DFT results

Crystal  Space group  System  Theory  Shear modulus (Hill average) [GPa]  Young's modulus (Hill average) [GPa]  Elastic constant C11 [GPa]  Elastic constant C12 [GPa]  Elastic constant C44 [GPa]  Poisson's ratio (Hill average)
LaPb3  Pm-3m  under an applied pressure of 2 GPa  PET-OMAD-S (machine-learned potential)  8.08  23.07  54.46  53.03  23.60  0.428